Calculated properties

According to HSE06 hybrid DFT, orthorhombic ScSbO$_4$ in Cmmm (temperature: 300) has a phonon thermal conductivity in the direction of highest conductivity at 300 K from HSE06 Boltzmann transport calculations of 52.86 W/m·K, an average lattice thermal conductivity without isotope scattering at 300 K from the Boltzmann transport equation using HSE06 of 34.42 W/m·K, a four-phonon scattering fraction for heat-carrying phonons at 300 K (BTE, HSE06) of 3.0 %, a phonon mean free path at 50% cumulative lattice thermal conductivity at 300 K (BTE, HSE06) of 62.1 nm, a 300 K lattice thermal conductivity (LTC) along a from the Peierls–Boltzmann equation using HSE06 of 30.90 W/m·K and a lattice thermal conductivity κ$_b$ at 300 K from HSE06 BTE calculations of 18.91 W/m·K.

According to a model fitted to full electron-phonon transport (PBEsol, on bands fitted to HSE06's), tetragonal HgBeSe$_2$ in I$\bar{4}$2d (carriers: electrons) has a highest direction-averaged electron power factor (PF), modelled by a fit to full matrix elements of 5.6 μW/(cm K²).

At the r²SCAN+U level, CoSnTa2O8 in P-421m shows a frequency of the lowest-lying optic mode at the zone centre of 47 cm-1.

At the an optimally tuned hybrid level, tetragonal Si$_2$BP in I$\bar{4}$2d shows a calculated band gap E$_g$ of 0.97 eV.

According to r²SCAN+rVV10, cubic In$_2$GeCl$_6$ in Fm$\bar{3}$m has a magnetic moment per atom of 0.00 μB/atom.

At the r2SCAN meta-GGA level, a rhombohedral CaTiO$_3$(12$\bar{3}$2) slab in R$\bar{3}$c shows a γ$_{surf}$ of 1.27 J/m^2.

At the DFT (PBEsol) level, Hf3TiN4 in Pm-3m shows a density of 12.10 g/cm³, a ΔE vs. competing phases of 37 meV/atom and a density of states at the Fermi level of 0.36 per eV per atom.

At the r²SCAN+U level, Cr5O12 in P213 shows a mean atomic volume of 15.2 A^3/atom.